Calculated properties

Within r2SCAN, La4MgPt [F-43m, no. 216] is found to have a principal component of the electric field gradient at the platinum site of 34.1 ×10²¹ V/m² and a (Vxx − Vyy)/Vzz at the Pt site of 0.00.

Within r2SCAN + spin-orbit coupling, negative charge carriers (e⁻) in Cu2TiS3 [C2/m, no. 12] (remark: The undoped crystal's own electrons and holes change the coefficient by 10 μV/K or more up to 10¹⁹ per cm³ at 600 K and up to 10²⁰ at 900 K, and the second set's often at heavier doping and lower temperature too. Those values, of which some even have their sign reversed, hang on the gap, and on giving electrons and holes the same relaxation time. r2SCAN usually makes a gap too narrow) is found to have a Seebeck coefficient at 600 K and a carrier concentration of 1e+18 cm⁻³ of -12 μV/K.

CoPt2 [Pnma] was studied in r2SCAN, where its ΔE_hull equals 23 meV/atom, its density of states at the Fermi level equals 0.64 per eV per atom and its Sommerfeld parameter γ from the bare DOS at EF equals 4.53 mJ/(mol K²).

Within r2SCAN with HSE06 band edges, a F-for-O substitution in B1 barium monoxide (at the defect's most favorable μ limit) (remark: further charges may be stable) is found to have an E_form (EF at midgap) of -1.43 eV.

Within r2SCAN + spin-orbit coupling, Fe2Pd8In [C2/m] is found to have a Fe orbital moment for magnetization along the b axis of 0.055 Bohr magnetons and an orbital moment per Fe atom for M ∥ [0.13 0 1] of 0.061 Bohr magnetons.

CoSi(110) [P213] on FeSe2(101) [Pnnm] was studied in r2SCAN+rVV10 with HSE06 band edges (remark: this method failed a lab check: a barrier's change between two metals on one substrate), where its barrier height ΦBn equals 0.67 eV and its barrier height ΦBp equals 0.89 eV.

CsYSnTe3 [P21/m, no. 11] was studied in r2SCAN+rVV10 shifted to the HSE06 gap, where its α_dir(589 nm) equals 19 per μm.

Ag4Au4Te [I4/mmm, no. 139] was studied in r2SCAN, where its principal component of the electric field gradient at the gold site equals 1.91 ×10²¹ V/m², its (Vxx − Vyy)/Vzz at the Au site equals 0.58, its abs(CQ) for Au equals 25.3 MHz and its Au NQR frequency ν_NQR (highest line) equals 13.3 MHz.

CoRh4Pt5 [Pmmm, no. 47] was studied in r2SCAN + spin-orbit coupling, where its orbital contribution to the Co magnetic moment with spins oriented along the c axis equals 0.072 Bohr magnetons.

Within r2SCAN+U+rVV10, CuOsCl6 [C2/m, no. 12] is found to have a principal component of the electric field gradient at the osmium site of 14.7 ×10²¹ V/m² and a (Vxx − Vyy)/Vzz at the Os site of 0.14.

PdAu4In [C2/m, no. 12] was studied in r2SCAN, where its (Vxx − Vyy)/Vzz at the Pd site equals 0.04.

CdIn4P4Se [R3m, no. 160] was studied in r2SCAN+rVV10, where its 298 K rms displacement ⟨u_c²⟩^(1/2) of cadmium atoms equals 0.121 Å, its 298 K rms displacement ⟨u_⊥c²⟩^(1/2) of cadmium atoms equals 0.145 Å, its 298 K rms displacement ⟨u_c²⟩^(1/2) of indium atoms equals 0.110 Å, its 298 K rms displacement ⟨u_⊥c²⟩^(1/2) of indium atoms equals 0.106 Å, its 298 K rms displacement ⟨u_c²⟩^(1/2) of phosphorus atoms equals 0.104 Å and its 298 K rms displacement ⟨u_⊥c²⟩^(1/2) of phosphorus atoms equals 0.101 Å.

Zr4Mn2In5 [P2/m, no. 10] was studied in r2SCAN, where its Curie point Tc equals 233 K, its magnetic transition temperature (MFA) equals 962 K, its Curie–Weiss temperature equals 962 K, its spin stiffness D equals 265 meV Å² and its A_exch equals 2.2 pJ/m.

Within HSE06 + spin-orbit coupling, As8Te9 [R-3m, no. 166] is found to have a σc/τ (undoped, 300 K) of 1.5 ×10¹⁸ per Ω m s and a σc/τ (undoped, 600 K) of 1.8 ×10¹⁸ per Ω m s.

F on O's site in Li8TaNb7O24 [R3] (site 9b at 0.02 0.67 0.22) was studied in r2SCAN with HSE06 band edges (remark: further charges may be stable), where its donor level (0/+) below Ec equals 0.69 eV.

Within r2SCAN, Ir-193 Mossbauer data on Fe3Rh4Ir2 [C2/m, no. 12] is found to have a quadrupole splitting ΔEQ of Ir of 0.38 mm/s, a principal component of the electric field gradient at the iridium site of 2.40 ×10²¹ V/m² and a (Vxx − Vyy)/Vzz at the Ir site of 0.38.